Computed values

formula; space group; case; theory; remark; net spin moment [μB/atom]; lab value
MnSn4; Fmmm; -; optPBE-vdW; -; 0.00; -
TaCo2Ga; Fm-3m; -3.6% biaxial strain in the (001) plane, other dimensions held; PBEsol+SOC; -; 0.40; -
Heusler NbCo2Al; Fm-3m; +3% shear strain between [001] and [110]; PBEsol+SOC; -; 0.50; unstrained NbCo2Al (Fm-3m): saturation moment per atom = 0.338 μB (at 4.2 or 5 K)
tetragonal HfV3Ru4; P4/mmm; -; AM05; -; 0.24; -
orthorhombic FeSn (iron monostannide); Cmmm; -; hybrid DFT (HSE06); -; 1.39; -
orthorhombic Ag2FeBr4; Cmmm; -; hybrid DFT (HSE06); -; 0.57; -
tetragonal Ti3Mn2Fe; P4/mmm; -; DFT (LDA); -; 0.00; -
HfVSi2O7; C2; at 1.5 GPa; LDA+U; -; 0.27; -
Nb3CoMo4; P4/mmm; -; LDA+SOC; -; 0.13; -
tetragonal Fe3CoPt2; P4/mmm; -; MGGAC; -; 1.98; -
tetragonal Sc6Co2NiPt3; I4mm; -; DFT (r2SCAN); -; 0.15; -
KRbCrH5; Pmmm; -; r²SCAN+SOC; not the ground state; 0.38; -